Calculated properties

A neutral aluminum vacancy defect in AlGa2N3 in Imm2, no. 44 was studied in r2SCAN with the RPA's correction, where its Al vacancy formation energy with RPA correction equals 10.16 eV.